monoclinic hafnium dioxide, Hf-site Pb, net spin 0 μB at charge 0 and 1 μB at charge -1 by HISS (remark: one charge is never the lowest (negative U); such values missed their lab check) → vertical emission energy for radiative electron capture at charge state 0 1.22 eV, vertical excitation energy from the defect level to the CBM, initial charge state -1 3.84 eV
bare Mo(110), surface Mo atom (bonded to 10 Mo, and to S of the adsorbate; 0.1 Å above the adsorbate-free surface's top heavy atom) beside reacted MeSO3H (split into CH3OS (on Mo), O (on Mo) and OH (on Mo)), coverage 0.89 per nm² by r2SCAN on r2SCAN+rVV10 geometries (remark: other products may be lower) → Q_Bader of Mo (ground state) 0.16 e, net Bader charge of the core-ionized molybdenum atom, core-hole charge included -0.30 e
Si(001)-(2×1)-H surface with SB steps (rebonded), reaction GeH4(g) + H* → GeH3* + H2(g) (exchange with a surface group; the molecule's Ge atom gives one of its own H atoms to the leaving group, and takes the surface's) at a surface Si atom that is rebonded to a step, 4.73 nm² cell by transition-state theory on ωB97M-V//r2SCAN+rVV10 with a CCSD(T) cluster correction (remark: not checked against measurements) → log10 r (r in s⁻¹ per free site), from the gas phase at 1 Torr and 400 °C -9.3, log10 r (r in s⁻¹ per free site), from the gas phase at 1 Torr and 600 °C -5.9, log10 r (r in s⁻¹ per free site), from the gas phase at 1 Torr and 800 °C -3.8, log10 r (r in s⁻¹ per free site), from the gas phase at 1 Torr and 1000 °C -2.2, log10 of the rate constant in s⁻¹ from the adsorbed state at 400 °C -2.3, log10 of the rate constant in s⁻¹ from the adsorbed state at 600 °C 1.4
gas-phase reaction Al(N(CH3)2)I2 → AlHI2 + CH3NCH2 by CCSD(T)//PBE0-D3(BJ) (remark: not checked against measurements) → reaction enthalpy ΔrH at T = 298 K 186.1 kJ/mol
Ru–Bi pair (neutral atoms, isolated), lowest electronic state found, head-on collision, by centre-of-mass energy by scalar-relativistic Hartree-Fock (remark: not checked against measurements) → apsis of the collision at 300 eV 1.014 Å, apsis of the collision at 1000 eV 0.757 Å, apsis of the collision at 3000 eV 0.554 Å
amorphous In-Ga-Zn oxide (In:Ga:Zn = 2:1:1), O atom (bonded to 3 In and 1 Zn at 1.89 to 2.22 Å), defect-free, quenched sample 5 by HSE06 on r2SCAN geometries (remark: such values missed their lab check; a learned potential made the glass) → oxygen-17 quadrupolar coupling C_Q 1.65 MHz
Si0.5Ge0.5(100)(2×1) with one F per dimer atom, etch step (*Si)2(*SiF)GeF + HF(g) → (*Si)2GeF2 + *SiHF (HF breaking the Ge-Si dimer bond), at a site where one Ge atom starts bonded to F at 1.74, Si at 2.40, Si at 2.41, Si at 2.46 Å, 1.22 nm² cell by rev-vdW-DF2//r2SCAN+rVV10 (remark: not checked against measurements; one random arrangement of the alloy) → ΔE_ads before reaction (negative if bound) -0.35 eV, reaction energy with the separated reactants as the zero of energy -0.68 eV
homogeneous gas reaction in which SiHCl3 and AlCl3 swap ligands to yield SiCl4 and AlHCl2 by r2SCAN-D4//ωB97X-D3(BJ) (remark: not checked against measurements) → enthalpy change of the reaction at 298 K 60.2 kJ/mol
amorphous ternary oxide containing indium and gallium in a mole ratio of 3 to 1, In atom (bonded to 5 O and 1 H; to 5 O without the defect; 1.92 Å from the defect) at interstitial H (charge -1; as H on metal; nearest metals In at 1.8 Å, In at 1.9 Å, Ga at 2.8 Å, Ga at 3.2 Å and In at 3.5 Å) by HSE06 on r2SCAN geometries (remark: such values missed their lab check, which had only other elements; a learned potential made the glass; usually not the lowest form at this charge) → ¹¹⁵In NQCC (C_Q) 317 MHz
a 3-atom Pt cluster on Cu(100), unreacted with the surface by DFT-PBEsol (remark: the same calculation in r2SCAN+rVV10 missed its lab check) → energy of the heaped or upright form less the flat-lying form 2.15 eV
m-zirconium oxide, threefold O site by DFT-HSE06 → nearest-neighbor O–O distance 2.53 Å, O–O stretching force constant for the nearest O neighbor 4.7 eV/Å², interatomic distance between O and its 2nd nearest O neighbour 2.59 Å, O–O stretching force constant for the 2nd nearest O neighbor 4.5 eV/Å²
amorphous-phase InGaZnO4, O atom (bonded to 2 In and 2 Ga; 2.83 Å from the defect) at an O vacancy holding one H (charge +1; as H on metal; the missing O was bonded to 1 In, 1 Ga and 1 Zn; nearest metals Ga at 1.7 Å, Zn at 2.1 Å, In at 2.3 Å, Zn at 2.8 Å and Zn at 3.0 Å) by LAK on r2SCAN geometries (remark: such values missed their lab check; a learned potential made the glass) → oxygen-17 quadrupolar coupling C_Q 1.77 MHz
β-Si3N4(0001) with 6.0 × 10¹⁴ cm⁻² OH and 6.0 × 10¹⁴ cm⁻² NH, tetrakis(dimethylamido)molybdenum adsorbed, 1.50 nm² cell, gas at 10 Pa by transition-state theory on optB88-vdW//r2SCAN+rVV10 (remark: not checked against measurements; the slab has a lower form) → lg θeq for molecular adsorption at 250 °C, with no reactions considered -4.3
the gas-phase ligand exchange RuF5 + Zn(C2H5)2 → Ru(C2H5)F4 + Zn(C2H5)F by ωB97X-D3(BJ) → length of the first reactant's ruthenium–fluorine bond undergoing reaction 1.83 Å, Ru-F Mayer BO (reacting bond, reactant 1) 0.89, Ru Hirshfeld charge (first reactant) 1.02 e, d(Zn–C) of the reacting bond in the second reactant 1.96 Å, MBO of the reacting Zn–C bond in reactant 2 0.97, Hirshfeld charge of the zinc atom in the second reactant 0.48 e
4H-SiC in P63mc, interstitial Ta, net spin 0 μB at charge +1 and 1 μB at charge 0 by DD-r2SCAN (remark: a lower electronic state was found; such values missed their lab check) → PL FWHM (0 K, electron capture, initial charge +1) 0.26 eV, emission FWHM at 0 K for hole capture in charge state 0 0.31 eV
clean Ru(0001) surface, (cyclopentadienyl)tris(dimethylamido)hafnium adsorbed on a full inhibitor layer of methanethiol (bound by MeSH → CH3S* + ½ H2; 6.3 per nm²), 1.57 nm² cell by r2SCAN+rVV10 → minimum interatomic distance between Hf of the adsorbed molecule and H of the inhibitor layer 3.19 Å, height of the precursor Hf atom above the topmost heavy atom of the undisturbed layer 3.7 Å, net Bader charge of the adsorbed molecule 0.00 e
single magnesium adatom on suspended monolayer GaSe without defects by rev-vdW-DF2 on r2SCAN+rVV10 geometries (remark: not checked against measurements) → cross-layer diffusion barrier from the global-minimum site 1.79 eV
gas-phase reaction Ag(thd) → Ag + thd, thd: 2,2,6,6-tetramethyl-3,5-heptanedionato by a collision-limit estimate on ωB97M-V//PBE0-D3(BJ) (remark: not checked against measurements) → upper-bound log10 k(p→∞) at 200 °C, with k in s⁻¹ -9.7, upper-bound log10 k(p→∞) at 300 °C, with k in s⁻¹ -4.9, upper-bound log10 k(p→∞) at 400 °C, with k in s⁻¹ -1.5
SiH2F* → SiH2* + F* on Ir(211) by RPBE//rev-vdW-DF2 (remark: a pose with a barely broken bond is lower) → forward activation barrier from the adsorbed reactant 0.90 eV
freestanding (001)-oriented monoclinic HfO2 (P21/c) thin film with a thickness of 6 cation layers, 2×1 cell, bare, doped with 2 Y for Hf and 1 O vacancy per 53 Å² cell, dopants in the outermost cation layer by LDA on r2SCAN+rVV10 geometries (remark: not checked against measurements) → E_sol (from bixbyite Y2O3, releasing m-HfO2) -0.485 eV per Y, ΔE_vac(doped) − ΔE_vac(undoped) with ΔE_vac taken as dopant-side face minus far face -0.69 eV
amorphous-phase In2O3, O atom (of a hydroxyl; neighbours In at 2.23 Å (which has 6 O), In at 2.32 Å (6 O), In at 2.33 Å (6 O); H at 0.970 Å; 0.97 Å from the defect) at interstitial H (charge +1; as a hydroxyl; nearest metals In at 2.5 Å, In at 2.6 Å, In at 2.7 Å, In at 2.8 Å and In at 3.0 Å) by r2SCAN ΔSCF (remark: a learned potential made the glass; without the cell's charged background, about 0.2 eV higher per unit of positive charge) → O 1s core-level shift (CLS) from the mean O binding energy in the pristine film 1.89 eV
TiSi in Pnma, Si vacancy by RPBE + dilute-defect thermodynamics (remark: not checked against measurements) → low-temperature effective formation energy at exact stoichiometry 2.07 eV
a 2-atom Ru cluster on monolayer h-BN, lowest heaped or upright form by r2SCAN+rVV10 → minimum Ru–Ru distance within the cluster 2.15 Å, shortest bond length to surface N 2.20 Å, Bader net charge on the supported cluster (positive = electron-deficient) 0.06 e, Hirshfeld-partitioned net spin moment on the supported cluster 3.9 μ_B, adhesion energy relative to the free cluster frozen in its supported geometry (positive = bound) 1.00 eV
H interstitial near the amorphous Al2O3/amorphous InGaZnO4 interface, 0.4 Å into the amorphous InGaZnO4 from interface 2, bonded to 1 O at charge +1, bonded to 1 In at charge -1 by TASK (remark: one site in one model; one charge is only metastable; the glass itself may hold the carrier; its depth differs with its charge; the same calculation in HSE06 missed its lab check) → Fermi level above the amorphous InGaZnO4 VBM at which charge states +1 and -1 have equal formation energy 2.70 eV
Zn_ad on Rh(111) by optB88-vdW//rev-vdW-DF2 (remark: the same calculation in rev-vdW-DF2 missed its lab check) → adsorption energy E_ads (negative = bound) -1.65 eV, formation energy relative to Zn(s) -0.60 eV
Al(CH3)2(ads) + Ti(CH3)Cl3(ads) → Al(CH3)2Cl(ads) + Ti(CH3)Cl2(ads) on Al-terminated γ-TiAl(110) by rev-vdW-DF2 (remark: this method missed its lab check; only an estimate, as no saddle converged) → barrier height from the separately adsorbed reactants 0.42 eV
Gd/F co-substituted polar orthorhombic Hf0.5Zr0.5O2, Gd at 6.25% of the cation sublattice and F at 3.12% of the anion sublattice, stress-free, one quasi-random Hf15Zr15Gd2O62F2 cell, lowest unconstrained path found for polarization reversal in 32 formula units by r2SCAN+rVV10 (remark: not checked against measurements) → ferroelectric switching barrier 46.2 meV per formula unit
MoSi2 in I4/mmm, C11b structure, in shear on (001) along [110], other stresses relaxed by DFT-r2SCAN → ΔV/V0 at shear strain γ = 21% 3.3 %, ΔV/V0 at shear strain γ = 24.5% 4.6 %, ΔV/V0 at shear strain γ = 26.2% 5.4 %, ΔV/V0 at shear strain γ = 28% 7.1 %
SiO2(101) (α-cristobalite) with a surface hydroxyl density of 4.9 nm⁻² in the form of single silanols, etch step (*NH)2(*O)SiF + CH3F(g) → (*NH)(*O)SiF2 + *NH(CH3) (CH3F breaking the Si-N back bond; NH in place of two of the site's O neighbours), 1.63 nm² cell by transition-state theory on r2SCAN+rVV10 (remark: this method missed its lab check on barriers; a lower path may exist) → log10 r (r in s⁻¹ per free site) from the gas phase at 1 Torr, 25 °C -41.5, log10 r (r in s⁻¹ per free site) from the gas phase at 1 Torr, 250 °C -23.1, log10 r (r in s⁻¹ per free site) from the gas phase at 1 Torr, 600 °C -13.0, log10 of the rate constant (s⁻¹) from the adsorbed state at 25 °C -39.0, log10 of the rate constant (s⁻¹) from the adsorbed state at 250 °C -17.6, log10 of the rate constant (s⁻¹) from the adsorbed state at 600 °C -6.1
t-phase Hf0.5Zr0.5O2 (P42/nmc) with 6.25% Al (cation-site basis) and 1.56% compensating O vacancies (O-site basis), clamped to the polar phase's (111) plane at -1% biaxial strain, in its own lowest orientation, one quasi-random Hf15Zr15Al2O63 cell by r2SCAN+rVV10 (remark: the tetragonal cell is distorted, and is tetragonal only on average) → effective coordination number of oxygen 3.2, average first-shell bond length of O 2.110 Å
Pca21-phase HfO2 doped with 6.25% Gd and 3.12% Ti (cation-site basis) and containing 1.56% compensating O vacancies (O-site basis), stress-free, one quasi-random Hf29Gd2TiO63 cell, uniform polarization reversal through the tetragonal structure by HSE06 on r2SCAN+rVV10 geometries (remark: not checked against measurements; the tetragonal structure is distorted) → ferroelectric switching barrier 41.1 meV per formula unit
amorphous 4:2:3 indium-gallium-zinc oxide, O atom (neighbours In at 2.10 Å (which has 5 O), In at 2.18 Å (5 O), In at 2.18 Å (5 O), In at 2.52 Å (6 O); 2.43 Å from the defect) at an O vacancy holding two H (charge 0; as two H on metals; the missing O was bonded to 3 In; nearest metals In at 1.9 Å, In at 2.2 Å, In at 2.3 Å, Zn at 2.9 Å and Zn at 3.2 Å) by HSE06 on r2SCAN geometries (remark: such values missed their lab check; a learned potential made the glass) → oxygen-17 quadrupolar coupling C_Q 2.37 MHz, EFG asymmetry parameter η 0.68